PBEsol on HSE06 geometries gives Al on Ga's site next to Cd on Ga's site in wurtzite GaN [P63mc] (charge 0, spin 1/2, about Cs symmetry, nucleus: Ga with 4 N at 1.94 to 1.95 Å, 1.95 Å from the atom with the most spin) (remark: the isotropic part lacks core polarization) a ⁶⁹Ga isotropic hyperfine coupling of -44.1 MHz and a b(⁶⁹Ga) (axial hf term, A∥ = a + 2b) of 1.72 MHz.

r2SCAN on HSE06 geometries predicts that Sn on Ga's site next to a vacancy of Ga in zinc-blende GaAs [F-43m] (charge -1, spin 1/2, about C1 symmetry, nucleus: Ga with 4 As at 2.45 to 2.48 Å, 2.45 Å from the atom with the most spin) (remark: probably depends on the cell's size; sensitive to the k-mesh; the isotropic part lacks core polarization; in a test radical the isotropic part was over 25% off the all-electron value) has a ⁶⁹Ga isotropic hyperfine coupling of -31.3 MHz and a b(⁶⁹Ga) (axial hf term, A∥ = a + 2b) of 2.49 MHz.